Computed values

DFT (PBEsol) predicts that randomly placed Ti atoms on Al sites in nickel monoaluminide (space group Pm-3m) (2.8 per 100 lattice sites, or 6% of the Al sites) has a typical distance from Ti to the nearest Ti of 4.49 Å, a typical distance from Ti to the nearest Al of 2.86 Å, a typical distance from Ti to the nearest Ni of 2.48 Å, a typical distance from Al to the nearest Al of 2.85 Å, a typical distance from Al to the nearest Ni of 2.47 Å and a typical distance from Ni to the nearest Ni of 2.85 Å.